Simulation summary

Calculations on a surface Hf atom (bonded to 4 O and F, and to 2 F of the adsorbate; 3.3 Å below the adsorbate-free surface's top heavy atom) beside reacted NF3 (split into NO (with O from the slab, with no bond to the surface) and 3 × F (on Hf)) on amorphous HfO2 bearing 6.7 fluorine atoms per square nanometer (adsorption density 0.84 nm⁻²) with r²SCAN ΔSCF on r²SCAN+rVV10 geometries (remark: its lab check passed, but had no case like this; one small patch, and a learned potential made the glass; the surface is metastable, as it has a lower form; other products may be lower; less sure for a transition metal in a compound) yield a core-level Hf 4f7/2 binding-energy shift (relative to the substrate's own line) of 0.39 eV, an initial-state part of the Hf 4f7/2 shift (relative to the substrate's own line) of 0.15 eV and a final-state (screening) part of the Hf 4f7/2 shift (relative to the substrate's own line) of 0.24 eV.